{"formula": "3C-SiC", "case": "interstitial ruthenium diffusion, path: the lowest for long-range travel, charge +2", "xc": "r2SCAN", "remark": "a rival form or path lies close; not checked against measurements", "lowest principal value of the saddle's elastic dipole less the ground state's orientation average (positive if it expands the crystal) [eV]": -3.7, "middle principal value of the saddle's elastic dipole less the ground state's orientation average (positive if it expands the crystal) [eV]": 3.7, "highest principal value of the saddle's elastic dipole less the ground state's orientation average (positive if it expands the crystal) [eV]": 12.2}
{"formula": "W", "sg": "Im-3m, #229", "case": "V_W-mediated Co_W diffusion, path: the lowest for long-range travel", "xc": "RPBE", "remark": "the same calculation in PBEsol missed its lab check", "lowest principal value of the saddle's elastic dipole less the ground state's orientation average (positive if it expands the crystal) [eV]": -5.2, "middle principal value of the saddle's elastic dipole less the ground state's orientation average (positive if it expands the crystal) [eV]": 2.1, "highest principal value of the saddle's elastic dipole less the ground state's orientation average (positive if it expands the crystal) [eV]": 2.5}
{"formula": "wurtzite AlN", "sg": "P6_3mc, #186", "case": "V_N-mediated P_N diffusion, path: the lowest for long-range travel within one plane, charge +1", "xc": "r2SCAN", "remark": "a rival form or path lies close; not checked against measurements", "lowest principal value of the saddle's elastic dipole less the ground state's orientation average (positive if it expands the crystal) [eV]": -1.9, "middle principal value of the saddle's elastic dipole less the ground state's orientation average (positive if it expands the crystal) [eV]": 1.1, "highest principal value of the saddle's elastic dipole less the ground state's orientation average (positive if it expands the crystal) [eV]": 18.4}
{"formula": "MgO", "sg": "Fm-3m, #225", "case": "V_Mg-mediated Ga_Mg diffusion, path: the lowest for long-range travel, charge -1", "xc": "HSE06", "remark": "a rival form or path lies close; not checked against measurements", "lowest principal value of the saddle's elastic dipole less the ground state's orientation average (positive if it expands the crystal) [eV]": -2.2, "middle principal value of the saddle's elastic dipole less the ground state's orientation average (positive if it expands the crystal) [eV]": 0.7, "highest principal value of the saddle's elastic dipole less the ground state's orientation average (positive if it expands the crystal) [eV]": 14.4}
{"formula": "cubic diamond (C)", "case": "interstitial bromine diffusion, path: the lowest for long-range travel, charge +1", "xc": "PBEsol", "remark": "the same calculation in r2SCAN missed its lab check", "lowest principal value of the saddle's elastic dipole less the ground state's orientation average (positive if it expands the crystal) [eV]": -31.3, "middle principal value of the saddle's elastic dipole less the ground state's orientation average (positive if it expands the crystal) [eV]": -17.5, "highest principal value of the saddle's elastic dipole less the ground state's orientation average (positive if it expands the crystal) [eV]": 48.0}
{"formula": "Ag", "sg": "Fm-3m", "case": "Ru migration by the vacancy mechanism, path: the lowest for long-range travel, on Ag's site, paired with a vacancy of Ag", "xc": "r2SCAN", "remark": "a rival form or path lies close; the same calculation in PBEsol missed its lab check", "lowest principal value of the saddle's elastic dipole less the ground state's orientation average (positive if it expands the crystal) [eV]": -0.2, "middle principal value of the saddle's elastic dipole less the ground state's orientation average (positive if it expands the crystal) [eV]": 0.2, "highest principal value of the saddle's elastic dipole less the ground state's orientation average (positive if it expands the crystal) [eV]": 6.9}
{"formula": "theta-Al2O3", "case": "V_O-mediated Cl_O diffusion, path: the lowest for long-range travel along one line, charge +3", "xc": "HSE06", "remark": "not checked against measurements", "lowest principal value of the saddle's elastic dipole less the ground state's orientation average (positive if it expands the crystal) [eV]": -13.1, "middle principal value of the saddle's elastic dipole less the ground state's orientation average (positive if it expands the crystal) [eV]": 7.6, "highest principal value of the saddle's elastic dipole less the ground state's orientation average (positive if it expands the crystal) [eV]": 15.1}
{"formula": "alpha-Ta", "case": "V_Ta-mediated W_Ta diffusion, path: the lowest for long-range travel", "xc": "PBEsol", "remark": "this method missed its lab check", "lowest principal value of the saddle's elastic dipole less the ground state's orientation average (positive if it expands the crystal) [eV]": -0.7, "middle principal value of the saddle's elastic dipole less the ground state's orientation average (positive if it expands the crystal) [eV]": 1.7, "highest principal value of the saddle's elastic dipole less the ground state's orientation average (positive if it expands the crystal) [eV]": 1.7}
{"formula": "ferroelectric orthorhombic HfO2", "case": "interstitial aluminum diffusion, path: the lowest for long-range travel along one line, charge +1", "xc": "HSE06", "remark": "not checked against measurements", "lowest principal value of the saddle's elastic dipole less the ground state's orientation average (positive if it expands the crystal) [eV]": -2.1, "middle principal value of the saddle's elastic dipole less the ground state's orientation average (positive if it expands the crystal) [eV]": 3.7, "highest principal value of the saddle's elastic dipole less the ground state's orientation average (positive if it expands the crystal) [eV]": 25.1}
{"formula": "β-Si3N4", "sg": "P6_3/m, #176", "case": "V_N-mediated P_N diffusion, path: the lowest for long-range travel along one line, charge +1", "xc": "r2SCAN", "remark": "a rival form or path lies close; not checked against measurements", "lowest principal value of the saddle's elastic dipole less the ground state's orientation average (positive if it expands the crystal) [eV]": -7.6, "middle principal value of the saddle's elastic dipole less the ground state's orientation average (positive if it expands the crystal) [eV]": 3.7, "highest principal value of the saddle's elastic dipole less the ground state's orientation average (positive if it expands the crystal) [eV]": 13.2}
{"formula": "wurtzite GaN", "case": "V_Ga-mediated Ge_Ga diffusion, path: the lowest for long-range travel within one plane, charge -2", "xc": "HSE06", "remark": "a rival form or path lies close; not checked against measurements", "lowest principal value of the saddle's elastic dipole less the ground state's orientation average (positive if it expands the crystal) [eV]": -13.9, "middle principal value of the saddle's elastic dipole less the ground state's orientation average (positive if it expands the crystal) [eV]": -6.8, "highest principal value of the saddle's elastic dipole less the ground state's orientation average (positive if it expands the crystal) [eV]": 4.4}
{"formula": "Cu", "sg": "Fm-3m", "case": "In migration by the vacancy mechanism, path: the lowest for long-range travel, on Cu's site, paired with a vacancy of Cu", "xc": "r2SCAN", "remark": "the same calculation in PBEsol missed its lab check", "lowest principal value of the saddle's elastic dipole less the ground state's orientation average (positive if it expands the crystal) [eV]": -1.1, "middle principal value of the saddle's elastic dipole less the ground state's orientation average (positive if it expands the crystal) [eV]": 0.8, "highest principal value of the saddle's elastic dipole less the ground state's orientation average (positive if it expands the crystal) [eV]": 6.0}
{"formula": "InGaZnO4", "sg": "P2/m", "case": "H migration by the interstitial mechanism, with its cations ordered, path: the lowest for long-range travel along one line, charge +1", "xc": "HSE06", "remark": "a rival form or path lies close; not checked against measurements", "lowest principal value of the saddle's elastic dipole less the ground state's orientation average (positive if it expands the crystal) [eV]": -5.8, "middle principal value of the saddle's elastic dipole less the ground state's orientation average (positive if it expands the crystal) [eV]": -1.5, "highest principal value of the saddle's elastic dipole less the ground state's orientation average (positive if it expands the crystal) [eV]": 5.0}
{"formula": "face-centered cubic Rh", "case": "V_Rh-mediated Ni_Rh diffusion, path: the lowest for long-range travel", "xc": "PBEsol", "remark": "this method missed its lab check", "lowest principal value of the saddle's elastic dipole less the ground state's orientation average (positive if it expands the crystal) [eV]": -0.4, "middle principal value of the saddle's elastic dipole less the ground state's orientation average (positive if it expands the crystal) [eV]": 0.6, "highest principal value of the saddle's elastic dipole less the ground state's orientation average (positive if it expands the crystal) [eV]": 11.2}
{"formula": "BN", "sg": "F-43m", "case": "P migration by the vacancy mechanism, path: the lowest for long-range travel, on N's site, paired with a vacancy of N, charge +1", "xc": "PBEsol", "remark": "not checked against measurements", "lowest principal value of the saddle's elastic dipole less the ground state's orientation average (positive if it expands the crystal) [eV]": -9.5, "middle principal value of the saddle's elastic dipole less the ground state's orientation average (positive if it expands the crystal) [eV]": 0.0, "highest principal value of the saddle's elastic dipole less the ground state's orientation average (positive if it expands the crystal) [eV]": 34.5}
{"formula": "hafnon (HfSiO4)", "case": "interstitial nitrogen diffusion, path: the lowest for long-range travel along one line, charge -3", "xc": "PBEsol", "remark": "a rival form or path lies close; not checked against measurements", "lowest principal value of the saddle's elastic dipole less the ground state's orientation average (positive if it expands the crystal) [eV]": -11.3, "middle principal value of the saddle's elastic dipole less the ground state's orientation average (positive if it expands the crystal) [eV]": -8.2, "highest principal value of the saddle's elastic dipole less the ground state's orientation average (positive if it expands the crystal) [eV]": 0.2}
{"formula": "Ge-I", "case": "interstitial chlorine diffusion, path: the lowest for long-range travel, charge +1", "xc": "r2SCAN", "remark": "a rival form or path lies close; this method missed its lab check", "lowest principal value of the saddle's elastic dipole less the ground state's orientation average (positive if it expands the crystal) [eV]": -2.4, "middle principal value of the saddle's elastic dipole less the ground state's orientation average (positive if it expands the crystal) [eV]": -1.9, "highest principal value of the saddle's elastic dipole less the ground state's orientation average (positive if it expands the crystal) [eV]": 9.1}
{"formula": "C54 TiSi2", "sg": "Fddd, #70", "case": "interstitial nitrogen diffusion, path: the lowest for long-range travel along one line", "xc": "r2SCAN", "remark": "a rival form or path lies close; not checked against measurements", "lowest principal value of the saddle's elastic dipole less the ground state's orientation average (positive if it expands the crystal) [eV]": -7.0, "middle principal value of the saddle's elastic dipole less the ground state's orientation average (positive if it expands the crystal) [eV]": -0.9, "highest principal value of the saddle's elastic dipole less the ground state's orientation average (positive if it expands the crystal) [eV]": 5.5}
{"formula": "bixbyite In2O3", "sg": "Ia-3, #206", "case": "interstitial chlorine diffusion, path: the lowest for long-range travel, charge +1", "xc": "r2SCAN", "remark": "a rival form or path lies close; not checked against measurements", "lowest principal value of the saddle's elastic dipole less the ground state's orientation average (positive if it expands the crystal) [eV]": -4.4, "middle principal value of the saddle's elastic dipole less the ground state's orientation average (positive if it expands the crystal) [eV]": -1.7, "highest principal value of the saddle's elastic dipole less the ground state's orientation average (positive if it expands the crystal) [eV]": 8.1}
{"formula": "α-quartz SiO2", "case": "interstitial iron diffusion, path: the lowest for long-range travel along one line, charge +1", "xc": "PBEsol", "remark": "the supercell may bias an open shell's anisotropy; not checked against measurements", "lowest principal value of the saddle's elastic dipole less the ground state's orientation average (positive if it expands the crystal) [eV]": -2.8, "middle principal value of the saddle's elastic dipole less the ground state's orientation average (positive if it expands the crystal) [eV]": -0.9, "highest principal value of the saddle's elastic dipole less the ground state's orientation average (positive if it expands the crystal) [eV]": 1.1}
{"formula": "C-type Y2O3", "case": "V_O-mediated F_O diffusion, path: the lowest for long-range travel, charge +1", "xc": "r2SCAN", "remark": "a rival form or path lies close; not checked against measurements", "lowest principal value of the saddle's elastic dipole less the ground state's orientation average (positive if it expands the crystal) [eV]": -6.0, "middle principal value of the saddle's elastic dipole less the ground state's orientation average (positive if it expands the crystal) [eV]": 0.5, "highest principal value of the saddle's elastic dipole less the ground state's orientation average (positive if it expands the crystal) [eV]": 4.6}
{"formula": "hexagonal La2O3", "sg": "P-3m1", "case": "Hf migration by the interstitial mechanism, path: the lowest for long-range travel within one plane, charge +4", "xc": "PBEsol", "remark": "not checked against measurements", "lowest principal value of the saddle's elastic dipole less the ground state's orientation average (positive if it expands the crystal) [eV]": -1.2, "middle principal value of the saddle's elastic dipole less the ground state's orientation average (positive if it expands the crystal) [eV]": 6.7, "highest principal value of the saddle's elastic dipole less the ground state's orientation average (positive if it expands the crystal) [eV]": 7.6}
{"formula": "hcp Ru", "sg": "P6_3/mmc, #194", "case": "V_Ru-mediated Ga_Ru diffusion, path: the lowest for long-range travel", "xc": "r2SCAN", "remark": "a rival form or path lies close; the same calculation in PBEsol missed its lab check", "lowest principal value of the saddle's elastic dipole less the ground state's orientation average (positive if it expands the crystal) [eV]": -0.9, "middle principal value of the saddle's elastic dipole less the ground state's orientation average (positive if it expands the crystal) [eV]": 3.8, "highest principal value of the saddle's elastic dipole less the ground state's orientation average (positive if it expands the crystal) [eV]": 10.4}
{"formula": "zinc blende SiGe", "case": "interstitial zinc diffusion, an ordered alloy, path: the lowest for long-range travel, charge 0", "xc": "PBEsol", "remark": "not checked against measurements", "lowest principal value of the saddle's elastic dipole less the ground state's orientation average (positive if it expands the crystal) [eV]": -8.2, "middle principal value of the saddle's elastic dipole less the ground state's orientation average (positive if it expands the crystal) [eV]": 5.6, "highest principal value of the saddle's elastic dipole less the ground state's orientation average (positive if it expands the crystal) [eV]": 5.6}